DFT results

## hydroxylated anatase TiO2(001), with 4.7 terminal OH per nm², reaction O-H* + TiF4 → O-TiF3* + HF (first ligand exchange), 1.28 nm² cell
r2SCAN+rVV10 results
remark: the saddle covers only part of the step
ZPE correction to the activation barrier, relative to the adsorbed state: -0.09 eV
difference in zero-point energy between the transition state and the separated reactants: -0.03 eV

## H-saturated Si(100)-2×1 (two H per dimer, one on each Si), reaction Si-H* + PCl3 → Si-PCl2* + HCl (ligand exchange on a hydrogen-ended surface), simulation cell of area 1.18 nm²
r2SCAN+rVV10 results
ZPE correction to the activation energy relative to the adsorbed state: -0.08 eV
zero-point vibrational energy (ZPVE) correction to the transition state energy with respect to the isolated reactants: -0.06 eV
zero-point energy correction to the adsorption energy before reaction: 0.01 eV
ΔZPE (separated reactants → separated products): -0.03 eV